formula; case; method; remark; result
hydroxylated monoclinic ZrO2(-111), with 4.5 bridging OH per nm²; reaction O-H* + Mo(cht)(CO)3 → O-Mo(CO)3(cht·H)* (Mo(cht)(CO)3 = tricarbonyl(cycloheptatriene)molybdenum), 1.33 nm² cell; r²SCAN+rVV10; "this method missed its lab check on barriers; a lower, reacted state exists; includes a rearrangement of the surface"; activation barrier (from the adsorbed state) 0.69 eV
clean TiN(100); "reaction Mo(cht)(CO)3 → C10H7MoO3* + H* (by C-H scission, on the surface's metal atoms; Mo(cht)(CO)3 = tricarbonyl(cycloheptatriene)molybdenum) at a full inhibitor layer of pyridine (bound by pyridine → C5H4N* + ½ H2; 4.5 per nm²), lateral cell area: 1.78 nm²"; rev-vdW-DF2//r²SCAN+rVV10; "not checked against measurements; a higher saddle may lie on the way; its electronic state is in doubt"; activation barrier (from the adsorbed state) 3.28 eV
a-TiO2 with an OH site density of 4.1 sites/nm²; reaction Ru(acac)2(CO)2 → Ru(acac)2(CO)* + CO (Ru(acac)2(CO)2 = bis(acetylacetonato)dicarbonylruthenium), lateral cell area: 1.46 nm²; optB88-vdW//r²SCAN+rVV10; "r2SCAN+rVV10 missed its lab check on barriers; a lower, reacted state exists; one patch of a glass that a learned potential made"; activation barrier (from the adsorbed state) 1.54 eV
bare Ru(0001) surface; "reaction C2H5S* + H2 → C2H6S + H* at a full inhibitor layer of diethyl sulfide (bound by Et2S → C2H5S* + C2H5*; 2.5 per nm²), lateral cell area: 1.57 nm²"; RPBE//r²SCAN+rVV10; "r2SCAN+rVV10 missed its lab check on layers' densities and losses; a bond of the adsorbed molecule is much longer than in the gas; the reference surface relaxed to a lower form"; activation barrier (from the adsorbed state) 1.24 eV
amorphous Ta2O5 with 4.7 OH per nm², carrying the product of O-H* + Ru(EtCp)(dmpd) → O-Ru(EtCp)* + Hdmpd; reaction Ru(EtCp)* + H2 → RuH* + EtCpH, 1.27 nm² cell; optB88-vdW//r²SCAN+rVV10; "not checked against measurements; a bond of the adsorbed molecule is much longer than in the gas; from a constrained structure, not a true saddle; one patch of a glass that a learned potential made; the precursor's own reaction is doubtful; the slab has a lower form"; activation barrier (from the adsorbed state) 0.79 eV
wurtzite CoO(0001) with 5.7 bridging OH per nm² (a model of cobalt's native oxide); reaction O-H* + Ru(PhEt)(Et-chd) → O-Ru(PhEt)(Et-chd·H)* (Ru(PhEt)(Et-chd) = (1-ethyl-1,4-cyclohexadiene)(ethylbenzene)ruthenium), 1.40 nm² cell; optB88-vdW//r²SCAN+rVV10; "r2SCAN+rVV10 missed its lab check on barriers; a lower path may exist; crowded by its periodic images; this method nearly closes the oxide's gap"; "activation barrier (from the adsorbed state) 1.17 eV; transition-state energy (relative to the separated reactants) 0.01 eV"
pristine NiSi(010) in the Pnma setting, where b is the smallest lattice parameter; reaction MoO2Cl2 → MoOCl2* + O*, lateral cell area: 1.13 nm²; r²SCAN+rVV10; "this method missed its lab check on barriers; a structure isn't fully relaxed; includes a rearrangement of the surface; other bonds change too; the adsorbed molecule has a nearly broken bond; the slab has a lower form"; activation barrier (from the adsorbed state) 1.53 eV
Si0.5Ge0.5(100)-(2×1), with one H on each dimer atom; reaction Ge-H* + SiCl4 → Ge-Cl* + SiHCl3, 1.22 nm² cell; ωB97M-V//r²SCAN+rVV10; "r2SCAN+rVV10 missed its lab check on barriers; one random arrangement of the alloy"; "activation barrier (from the adsorbed state) 1.72 eV; transition-state energy (relative to the separated reactants) 1.29 eV"
Si(100)-(2×1):H with one H per dimer atom; reaction MoOCl4 → MoOCl3* + Cl* (opening one of the surface's Si-Si bonds), lateral cell area: 1.18 nm²; optB88-vdW//r²SCAN+rVV10; "r2SCAN+rVV10 missed its lab check on barriers; a higher saddle may lie on the way; a spin crossing wasn't calculated; an electron probably moves on adsorption; an unconfirmed saddle; its electronic state is in doubt; the path was followed in a higher electronic state"; activation barrier (from the adsorbed state) 1.14 eV
a-Al2O3 with an OH site density of 7.2 sites/nm²; "reaction O-H* + MoO2(acac)2 → O-MoO2(acac)* + Hacac (MoO2(acac)2 = bis(acetylacetonato)dioxomolybdenum) at a full inhibitor layer of acetylacetone (enol) (bound by Hacac + OH* → C5H7O2* + H2O; 3.6 per nm²), lateral cell area: 1.11 nm²"; r²SCAN+rVV10; "not checked against measurements; crowded by its periodic images; one patch of a glass that a learned potential made; the slab has a lower form"; activation barrier (from the adsorbed state) 2.38 eV
aminated (001) surface of monoclinic HfO2 with bridging NH2 and OH densities of 3.8 and 3.8 nm⁻², respectively; reaction HfCl4 → HfCl3* + Cl*, lateral cell area: 1.06 nm²; HSE06-D3(BJ)//r²SCAN+rVV10; "r2SCAN+rVV10 missed its lab check on barriers; a lower path may exist; the slab has a lower form"; "activation barrier (from the adsorbed state) 1.77 eV; transition-state energy (relative to the separated reactants) -0.88 eV"
bare Cu(111) surface; "reaction Ru(tmm)(CO)3 → C7H5O3Ru* + H* (by C-H scission; Ru(tmm)(CO)3 = tricarbonyl(trimethylenemethane)ruthenium), lateral cell area: 0.88 nm²"; rev-vdW-DF2//r²SCAN+rVV10; "r2SCAN+rVV10 missed its lab check on barriers; a lower, reacted state exists"; activation barrier (from the adsorbed state) 0.76 eV
β-Si3N4(0001) with 6.0 OH and 6.0 NH per nm², carrying the product of O-H* + Mo(PhEt)2 → O-Mo(PhEt)(PhEt·H)*; reaction Mo(PhEt)(PhEt·H)* + H2 → MoH(PhEt)* + PhEt·H2, lateral cell area: 1.50 nm²; rev-vdW-DF2//r²SCAN+rVV10; "not checked against measurements; a higher saddle may lie on the way; a lower path may exist; the reference surface relaxed to a lower form; the slab has a lower form; the surface rearranged as it relaxed"; "activation barrier (from the adsorbed state) 1.11 eV; transition-state energy (relative to the separated reactants) 1.03 eV"
bare Ge(100) in the p(2×2) buckled-dimer reconstruction; reaction Si3H8 → SiH2(SiH3)* + SiH3*, lateral cell area: 1.28 nm²; r²SCAN+rVV10; "this method missed its lab check on barriers; a lower path may exist"; "activation barrier (from the adsorbed state) 0.92 eV; transition-state energy (relative to the separated reactants) 0.14 eV"
amorphous SiO2 after drying, with exposed, strained Si and a free OH coverage of 1.4 per nm²; reaction O-H* + Mo(PhEt)2 → O-Mo(PhEt)(PhEt·H)* (Mo(PhEt)2 = bis(ethylbenzene)molybdenum), lateral cell area: 1.45 nm²; HSE06-D3(BJ)//r²SCAN+rVV10; "r2SCAN+rVV10 missed its lab check on barriers; a lower path may exist; one patch of a glass that a learned potential made; the slab has a lower form"; "activation barrier (from the adsorbed state) 1.70 eV; transition-state energy (relative to the separated reactants) 0.57 eV"
amorphous WO3 with 4.1 OH per nm² (a model of tungsten's native oxide), carrying the product of O-H* + RuCpEt(CO)2 → O-Ru(C5H5)(CO)2* + C2H6; reaction Ru(C5H5)(CO)2* + H2 → RuH(C5H5)(CO)2* + H* (with that H on an atom that held the fragment, and then RuC7H6O2 leaves to the gas), lateral cell area: 1.46 nm²; HSE06-D3(BJ)//r²SCAN+rVV10; "not checked against measurements; one patch of a glass that a learned potential made; the precursor's own reaction is doubtful"; "activation barrier (from the adsorbed state) 1.19 eV; transition-state energy (relative to the separated reactants) 1.07 eV; reaction energy (from the separated reactants to the adsorbed products, with the surface annealed) -0.18 eV; reaction energy (from the separated reactants to the separated products, with the surface annealed) 0.87 eV; desorption energy of the gaseous product 1.05 eV"
bare Co(0001); "reaction C2H5O* → C2H5* + O* at a full inhibitor layer of ethanol (bound by EtOH → C2H5O* + ½ H2; 5.4 per nm²), 1.47 nm² cell"; RPBE//r²SCAN+rVV10; r2SCAN+rVV10 missed its lab check on layers' densities and losses; activation barrier 1.44 eV
(0001) facet of wurtzite-type ZnO bearing 5.6 bridging hydroxyl (OH) groups per square nanometer; reaction O-H* + RuCp2 → O-Ru(C5H5)* + CpH (RuCp2 = bis(cyclopentadienyl)ruthenium), lateral cell area: 1.08 nm²; optB88-vdW//r²SCAN+rVV10; "r2SCAN+rVV10 missed its lab check on barriers; the polar slab has an unscreened field"; "activation barrier (from the adsorbed state) 1.71 eV; transition-state energy (relative to the separated reactants) 0.92 eV"
bare W(110) surface; "reaction [C3H2N2]H* + MoCl5 → [C3H2N2]MoCl4* + HCl at a full inhibitor layer of imidazole (bound by imidazole → C3H3N2* + ½ H2; 6.1 per nm²), lateral cell area: 1.48 nm²"; r²SCAN+rVV10; "not checked against measurements; from a constrained structure, not a true saddle; the adsorbed precursor is ionized, so this holds only at about one per cell"; activation barrier (from the adsorbed state) 1.95 eV
H-passivated 4H-SiC(0001) with one H atom per top-layer Si; reaction Si-H* + Mo(PhEt)2 → Si-Mo(PhEt)(PhEt·H)* (Mo(PhEt)2 = bis(ethylbenzene)molybdenum), lateral cell area: 0.98 nm²; HSE06-D3(BJ)//r²SCAN+rVV10; "r2SCAN+rVV10 missed its lab check on barriers; a higher saddle may lie on the way; a lower path may exist; crowded by its periodic images; on the hexagonally stacked one of this polytype's two terraces; other bonds change too"; activation barrier (from the adsorbed state) 3.00 eV
a-MoO3 with 4.1 OH/nm² (Mo native oxide model); "reaction O-[C4H12NSi]* + MoCl5 → O-MoCl4* + [C4H12NSi]Cl at a full inhibitor layer of bis(dimethylamino)dimethylsilane (bound by SiMe2(NMe2)2 + H* → SiC4H12N* + C2H7N; 2.0 per nm²), lateral cell area: 1.46 nm²"; r²SCAN+rVV10; "not checked against measurements; a structure isn't fully relaxed; one patch of a glass that a learned potential made"; activation barrier (from the adsorbed state) 0.83 eV
bare Mo(110) surface; "reaction Ru(cymene)(chd) → C16H21Ru* + H* (by C-H scission; Ru(cymene)(chd) = (1,3-cyclohexadiene)(p-cymene)ruthenium), lateral cell area: 1.12 nm²"; RPBE//r²SCAN+rVV10; "r2SCAN+rVV10 missed its lab check on barriers; crowded by its periodic images; the adsorbed molecule has a nearly broken bond"; activation barrier (from the adsorbed state) 1.79 eV
bare Pt(111) surface; "reaction C2H5O* + H2O → EtOH + OH* at a full inhibitor layer of ethanol (bound by EtOH → C2H5O* + ½ H2; 4.2 per nm²), lateral cell area: 1.67 nm²"; rev-vdW-DF2//r²SCAN+rVV10; "r2SCAN+rVV10 missed its lab check on layers' densities and losses; other bonds change too"; "activation barrier (from the adsorbed state) 1.38 eV; transition-state energy (relative to the separated reactants) 0.76 eV; reaction energy (from the separated reactants to the adsorbed products) -0.09 eV; reaction energy (from the separated reactants to the separated products) 0.65 eV; desorption energy of the gaseous product 0.74 eV"
bare C54-TiSi2(001); "reaction Ru(EtCp)(dmpd) → C14H19Ru* + H* (by C-H scission; Ru(EtCp)(dmpd) = (2,4-dimethylpentadienyl)(ethylcyclopentadienyl)ruthenium), 1.57 nm² cell"; RPBE//r²SCAN+rVV10; "r2SCAN+rVV10 missed its lab check on barriers; a higher saddle may lie on the way; the adsorbed molecule has a nearly broken bond; the slab has a lower form"; activation barrier (from the adsorbed state) 0.75 eV